The band of the bend of CH bonded to two C (mixed with the skeletal bend at C bonded to two C and Si; the 7th highest in wavenumber of 8 such; one mode per cell) at the reacting site after the step O-H* + SiPh(OMe)3 → O-SiPh(OMe)2* + MeOH on hydroxylated (101) face of α-cristobalite SiO2 with 4.9 OH nm⁻² present as single silanols (cell area 1.6 nm²) was studied in rev-vdW-DF2 (remark: not checked against measurements; the product may have lower forms), where its infrared band strength per cell for out-of-plane polarisation equals 1.5 km/mol.
Within HISS, V_N near the Si4O5N2/Si(001) interface (in a-Si4O5N2 3.0 Å from interface 2, at a site bound to 3 Si, Fermi energy at the Si valence-band edge, against the isolated N2 molecule) (remark: one site in one model; the defect moves or rebonds away from this site; its rebonding leaves an atom further out short of a bond; not checked against measurements) is found to have a formation energy of the defect with charge q = 0 of 3.66 eV and a formation energy of the defect with charge q = -1 of 4.60 eV.
Within HSE06 (partly with r²SCAN force constants) + T-matrix and Boltzmann transport, an interstitial C atom in zinc-blende InP (N_defect = 1e20 cm^-3, charge state +2, free-carrier scattering omitted) (remark: the same calculation in r2SCAN missed its lab check on dopants that give free carriers; the defect's scattering is probably a little low; from a small supercell, whose images affect the defect strongly) is found to have a k_L (T = 300 K, boundary scattering length 20 nm) of 3.31 W/(m K), a k_L (T = 300 K, boundary scattering length 100 nm) of 5.98 W/(m K) and a k_L (T = 300 K, boundary scattering length 1000 nm) of 9.27 W/(m K).
Within rev-vdW-DF2//r²SCAN+rVV10, acetylacetone (enol) adsorbed on bare amorphous HfO2 (coverage 0.84 per nm², intact) (remark: not checked against measurements; one small patch, and a learned potential made the glass; at best metastable, as a reacted form is lower in r2SCAN+rVV10) is found to have an adsorption energy, defined as E(adsorbate/surface) − E(surface) − E(free adsorbate) of -1.97 eV.
Within r²SCAN+rVV10, a ferroelectric o-phase (Pca21) Hf0.5Zr0.5O2 (001) layer between two grounded O-terminated RuO2 (100) contacts (8 cation planes thick, ordered alloy, rutile RuO2 strained to fit the film, abrupt single-domain model, polarization counted from cubic fluorite, with 1/2 H added for each outermost cation at its top interface, polarized toward the top interface, at the interface that the polarization points away from) (remark: not checked against measurements; an electrode reconstructed; the film reconstructed here) is found to have a Zr(film)–O(electrode) contacts per unit interface area of 5.0 per nm², a shortest Zr(film)–O(electrode) distance of 2.14 Å, an average length of interfacial contacts between Zr atoms of the film and O atoms of the electrode of 2.32 Å, a Zr(film)–Ru(electrode) contacts per unit interface area of 7.6 per nm², a shortest Zr(film)–Ru(electrode) distance of 2.93 Å and an average length of interfacial contacts between Zr atoms of the film and Ru atoms of the electrode of 3.36 Å.
Within DFT (r2SCAN), an In atom (neighbours O at 2.13, 2.16, 2.19, 2.21 and 2.28 Å; H at 1.97 Å; nearest metal In at 3.23 Å; 1.97 Å from the defect) at an O vacancy holding one H (charge +1; as H on metal; the missing O was bonded to 4 In; nearest metals In at 2.2 Å, In at 2.3 Å, In at 2.3 Å, In at 2.4 Å and In at 3.6 Å) in amorphous In-Ga-O with In:Ga = 3:1 (remark: such values missed their lab check, which had only other elements; a learned potential made the glass; the sign means little, as η is near 1) is found to have a ¹¹⁵In quadrupolar coupling constant C_Q of -104 MHz and an electric field gradient asymmetry parameter of 0.90.
Within r²SCAN+rVV10, an adsorbed manganese cluster of 6 atoms on clean GaAs(110) (energetically preferred 3D or upright adsorption geometry) is found to have a minimum Mn–Mn distance within the cluster of 2.61 Å, a d_min to surface As of 2.44 Å, a total Bader charge of the cluster of 2.79 e, a sum of the Hirshfeld spin moments of the cluster atoms of 9.7 μ_B and an adhesion energy relative to the free cluster frozen in its supported geometry (positive = bound) of 9.74 eV.
an unsupported (101) nanosheet comprising 8 cationic layers of orthorhombic Pca21-ZrO2 (polar along c, peroxide formed by adding 1 O to each face of the 37 Å² cell) was studied in r²SCAN+rVV10 (remark: not checked against measurements; it may have no barrier to the lower form; only metastable), where its E_vac at the face with positive polarisation charge referenced to E_vac at the face with negative polarisation charge equals -2.87 eV.
Within r²SCAN+rVV10, a single Pt adatom on Os(0001) is found to have a d_min(adatom–Os) at the lowest-energy adsorption site of 2.53 Å, an adatom z coordinate at its ground-state site, with the clean surface's topmost atom at z = 0 of 1.92 Å, a Bader charge at the lowest-energy site of -0.36 e, a magnitude of the adatom's Hirshfeld magnetic moment (spin only) at the lowest-energy site of 0.00 μ_B and an energy cost of moving from the fcc to the hcp hollow of -0.246 eV.
Within DFT (r2SCAN), Cd on Ta's site in Ta3N5 (Cmcm) (on the 8f site with 6 N neighbours at a mean 2.09 Å) (remark: this charge state isn't settled) is found to have a cadmium Bader net charge at a total defect charge of +3 of 1.15 e, a cadmium Bader net charge at a total defect charge of 0 of 1.21 e and a cadmium Bader net charge at a total defect charge of -3 of 1.19 e.
The reaction NH2* → NH* + H* (decomposition of an adsorbed fragment; the group's H moves to a surface C atom that is bonded to its site) at two bonded surface atoms (C-NH2 and bare C) on otherwise hydrogen-terminated diamond (110) (1.07 nm² supercell) was studied in HSE06-D3(BJ)//r²SCAN+rVV10 with a CCSD(T) cluster correction (remark: not checked against measurements), where its energy change of the reaction equals -0.05 eV.
Within r²SCAN on HSE06 geometries, Al on Zr's site next to W on Hf's site in HfZrO4 (Pc) (polar orthorhombic phase, Hf and Zr in alternate (001) planes, charge -2, spin 3/2, about C1 symmetry, nucleus: Al with 6 O at 1.87 to 2.08 Å, part of the defect, 3.62 Å from the atom with the most spin) (remark: the isotropic part lacks core polarization) is found to have an a_iso(²⁷Al) of 12.8 MHz and a ²⁷Al anisotropic hyperfine constant b (A∥ = a + 2b) of 0.83 MHz.